| Formula | Space group | System | Functional | Remark | Lattice contribution to thermal conductivity at 300 K including boundary scattering with L_b = 20 nm [W/(m·K)] | Lattice contribution to thermal conductivity at 300 K including boundary scattering with L_b = 100 nm [W/(m·K)] | Lattice contribution to thermal conductivity at 300 K including boundary scattering with L_b = 1000 nm [W/(m·K)] |
|---|---|---|---|---|---|---|---|
| indium gallium zinc oxide | R3m, #160 | Ir on the In site, direction-averaged, ordered cell, neutral charge state, n_def = 1×10^20 cm^-3 | PBEsol (partly with r2SCAN force constants) + T-matrix and Boltzmann transport | the same calculation in r2SCAN missed its lab check; the real, disordered material conducts heat much less well | 5.24 | 9.25 | 15.4 |
| 4H-CSi | P63mc | Mn substituting for C, polytype 4H, k site, q = +1, 2 unpaired e⁻, off-site Mn_i-V_C-like configuration, carrier scattering excluded, N_def = 1E20/cm³, directional avg. | HSE06 (partly with r2SCAN force constants) + T-matrix and Boltzmann transport | the same calculation in r2SCAN missed its lab check on dopants that give free carriers; the defect's scattering is probably a little low; leaves out scattering by the defect's spin or reorientation; from a small supercell, whose images affect the defect strongly | 22.2 | 41.6 | 68.9 |